Within HSE, freestanding 2H-WS2 monolayer with one S vacancy (remark: such sites, shapes and spins missed their lab check) is found to have a μ_spin, net, at charge 0 of 0.0 μ_B and a μ_spin, net, at charge -1 of 1 μ_B.
the oxygen vacancy complexed with hydrogen in the vicinity of the interface of amorphous Al2O3 with bixbyite-type In2O3(001) (distance to interface 1: 0.0 Å, bixbyite In2O3 side) was studied in HSE (remark: one site in one model), where its total spin magnetisation in charge state +1 equals 0.00 μ_B, its nearest-neighbor distance of the H atom, to Al, charge state +1 equals 1.75 Å and its net atomic charge on the H atom from IAO population analysis, charge state +1 equals -0.24 e.
Within HSE, N vacancy close to the Si(001)/Si4O5N2 interface (site in the amorphous Si4O5N2 film, 3.7 Å off interface 2, CN = 3 (Si)) (remark: one site in one model) is found to have a total spin magnetisation in charge state -1 of 0.00 μ_B and a shortest Si···Si separation across the vacancy, charge state -1 of 2.38 Å.
Within HSE, an O vacancy with 2 N in place of 2 O beside it near the interface of amorphous HfO2 on amorphous In2O3 (5.4 Å into the amorphous HfO2 from interface 1) (remark: one site in one model) is found to have a total spin magnetisation in charge state +2 of 0.00 μ_B.
Within HSE, N vacancy close to the Si(001)/Si3N4 interface (site in the amorphous Si3N4 film, 0.3 Å off interface 1, CN = 3 (Si)) (remark: one site in one model; the carrier is trapped on other atoms nearby; the defect moves or rebonds away from this site) is found to have a total spin magnetisation in charge state 0 of 1 μ_B, a shortest Si···Si separation across the vacancy, charge state 0 of 2.54 Å and a max. Hirshfeld spin per atom (Si, q = 0) of 0.41 μ_B.
Within HSE, oxygen vacancy with incorporated nitrogen near the interface of amorphous SiO2 on amorphous InGaZnO4, model 2 (distance from interface 2 into the amorphous SiO2: 1.8 Å) (remark: one site in one model) is found to have a total spin magnetisation in charge state +3 of 2 μ_B, a nearest-neighbor distance of the N atom, to O, charge state +3 of 1.223 Å, a net atomic charge on the N atom from IAO population analysis, charge state +3 of -0.11 e and a max. Hirshfeld spin per atom (N, q = +3) of 1.09 μ_B.
interstitial-type H defect near the boundary of non-crystalline HfO2 on non-crystalline InGa3Zn2O8 (1.1 Å from interface 1 in a-InGa3Zn2O8, bonded to 1 O for q = +1 and to 2 Zn for q = -1) was studied in HSE (remark: one site in one model), where its total spin magnetisation in charge state -1 equals 0.00 μ_B, its nearest-neighbor distance of the H atom, to Zn, charge state -1 equals 1.725 Å and its net atomic charge on the H atom from IAO population analysis, charge state -1 equals -0.53 e.
Within HSE, an N vacancy with added O near the interface of SiO2 on Si3N4 (distance from interface 1 into the amorphous SiO2: 1.1 Å) (remark: one site in one model) is found to have a total spin magnetisation in charge state -1 of 0.00 μ_B, a nearest-neighbor distance of the O atom, to Si, charge state -1 of 1.611 Å and a net atomic charge on the O atom from IAO population analysis, charge state -1 of -0.92 e.
Within HSE, free-standing 2H-MoS2 monolayer with an adsorbed W atom (remark: the same atoms are lower as another defect; such sites, shapes and spins missed their lab check) is found to have a μ_spin, net, at charge +2 of 0.0 μ_B, a nearest-neighbour W–S distance in charge state +2 of 2.26 Å, a h_W above the outer atomic plane (q = +2) of 0.18 Å, a W Bader charge, charge state +2 of 1.12 e, a nearest-neighbour W–S distance in charge state +1 of 2.28 Å and a h_W above the outer atomic plane (q = +1) of 0.14 Å.
V_O near the a-Al2O3/a-In3GaZn2O8 interface (2.3 Å from interface 1 in a-In3GaZn2O8, coordinated by 2 Ga and 1 Zn) was studied in HSE (remark: one site in one model), where its total spin magnetisation in charge state +1 equals 1 μ_B, its shortest distance between neighbouring atoms across the vacancy, Ga-Zn, charge state +1 equals 2.83 Å and its max. Hirshfeld spin per atom (Ga, q = +1) equals 0.34 μ_B.
Mo-substitutional Ti in freestanding ML 2H-MoSe2 was studied in HSE (remark: the spin is unsure; such sites, shapes and spins missed their lab check), where its μ_spin, net, at charge +1 equals 3 μ_B and its μ_spin, net, at charge 0 equals 2 μ_B.
an N vacancy near the Si3N4/polar-Al0.25Ga0.75N interfaces (depth 1.8 Å in a-Si3N4 from interface 2 with the N face (000-1) of Al0.25Ga0.75N, site with 3 Si neighbours) was studied in HSE (remark: one site in one model), where its total spin magnetisation in charge state +3 equals 0.00 μ_B and its shortest Si···Si separation across the vacancy, charge state +3 equals 4.65 Å.
a Mo vacancy near the interface of h-BN on monolayer MoS2 (depth 3.1 Å in the MoS2 monolayer from interface 2, 6 S neighbours) was studied in HSE06+D3(BJ) (remark: one site in one model; the carrier is trapped on other atoms nearby), where its total spin magnetisation in charge state +1 equals 1 μ_B, its shortest S···S separation across the vacancy, charge state +1 equals 2.07 Å and its max. Hirshfeld spin per atom (Mo, q = +1) equals 0.46 μ_B.
H interstitial defect in the vicinity of the nitrided SiO2/4H-SiC{0001} polar-face interface (1.0 Å into the 4H-SiC from interface 1, the Si face, (0001), of 4H-SiC against nitrided SiO2, bonded to 1 C + 1 Si at charge +1, bonded to 2 Si at charge -1) was studied in HSE (remark: one site in one model), where its total spin magnetisation in charge state +1 equals 0.00 μ_B, its nearest-neighbor distance of the H atom, to C, charge state +1 equals 1.108 Å and its net atomic charge on the H atom from IAO population analysis, charge state +1 equals 0.10 e.
Mn on Hf's site in free-standing monolayer 1T-HfSe2 was studied in HSE (remark: such sites, shapes and spins missed their lab check), where its μ_spin, net, at charge 0 equals 3 μ_B, its nearest-neighbour Mn–Se distance in charge state 0 equals 2.56 Å, its Mn Bader charge, charge state 0 equals 1.19 e, its μ_spin, net, at charge -1 equals 4 μ_B, its nearest-neighbour Mn–Se distance in charge state -1 equals 2.57 Å and its Mn Bader charge, charge state -1 equals 1.21 e.
a near-interface V_N in a pseudomorphic Al0.25Ga0.75N/GaN(0001) heterostructure (GaN (000-1) N-face against Al0.25Ga0.75N, interface 2, 0.9 Å into GaN, site bonded to 1 Al + 3 Ga) was studied in HSE (remark: one site in one model), where its total spin magnetisation in charge state -1 equals 0.00 μ_B and its shortest Ga···Ga separation across the vacancy, charge state -1 equals 2.65 Å.